DFT results

monoclinic Y<sub>6</sub>SiP<sub>2</sub>Te<sub>3</sub> (space group #12) by r²SCAN+rVV10 -> Drude plasma frequency 3.63 eV, r.m.s. Fermi speed 6.56 ×10⁵ m/s, ρ<sub>0λ</sub> product 25.4 ×10⁻¹⁶ Ω m², smallest principal plasma frequency 2.67 eV, maximum plasma frequency 4.13 eV, product of resistivity and electron mean free path along the most favourable axis 19.6 ×10⁻¹⁶ Ω m²